Computed values

With r2SCAN-L, we obtain for Sn substituting for Ga (4-fold site) in Ba6Ga5N in R-3c (1 in 10) (remark: doubtful: the average over energy may be far from the value at the Fermi level itself, and can even change the other way) an average DOS within approximately ±0.4 eV of the Fermi level of 0.470 states/eV per atom.

Calculations on a neutral Ti vacancy (8-fold site) in tetragonal Ti2Ni2Cu2InAl in P-4m2, no. 115 (32-atom cell, from the pure elements) with DFT-LDA (remark: doubtful: it includes the strain energy of another functional's geometry) yield an E_f of 2.35 eV.